compound	symmetry	case	functional	remark	vertical photoionisation energy for electron release from charge state -1 [eV]
monoclinic HfO₂	P2₁/c	Ru interstitial defect (Ruᵢ), net magnetization 0 μB (q = 0), 1 μB (q = -1), metastable geometry for q = -1	HSE06	one charge is never the lowest (negative U); such energies were too low in their lab check	0.85